{"formula": "Ca₄GeS₃Te₂", "sg": "#5", "xc": "r²SCAN", "heat of formation [eV per atom]": -1.7}
{"formula": "ZrW2O8", "sg": "P-3m1", "xc": "rev-vdW-DF2", "heat of formation [eV per atom]": -2.6}
{"formula": "hafnium vanadium arsenide Hf₆VAs₂", "sg": "#189", "xc": "GGA-PBEsol", "heat of formation [eV per atom]": -0.5}
{"formula": "O₂TeU₂", "sg": "#139", "xc": "GGA-PBEsol", "heat of formation [eV per atom]": -2.1}
{"formula": "yttrium bismuth niobium oxide YBiNb₂O₈", "sg": "#82", "xc": "SevenNet-0 (machine-learned potential)", "heat of formation [eV per atom]": -2.6}
{"formula": "LaNiAu₂ intermetallic", "sg": "#63", "xc": "r2SCAN-L", "remark": "doubtful: it includes the strain energy of another functional's geometry", "heat of formation [eV per atom]": -0.6}
{"formula": "Ag₂CdSe₂SiTe₂", "sg": "#5", "xc": "PET-OMAD-S (machine-learned potential)", "heat of formation [eV per atom]": -0.2}
{"formula": "ordered Zr₀.₅Ti₀.₅VN₂", "sg": "#160", "xc": "PET-MAD-S 1.6 (machine-learned potential)", "heat of formation [eV per atom]": -1.5}
{"formula": "ordered Sc₀.₂₅In₀.₂₅Ga₀.₂₅Al₀.₂₅N", "sg": "#6", "xc": "GGA-PBEsol", "heat of formation [eV per atom]": -0.9}
{"formula": "ordered Y₂GaSn₀.₅Ge₁.₅", "sg": "#8", "xc": "HSE", "heat of formation [eV per atom]": -0.8}
{"formula": "lanthanum manganese indium sulfide La₃MnInS₇", "sg": "#173", "xc": "HSE", "remark": "not the ground state", "heat of formation [eV per atom]": -1.9}
{"formula": "lanthanum bismuth oxide LaBiO₄", "sg": "#88", "xc": "r²SCAN", "heat of formation [eV per atom]": -2.2}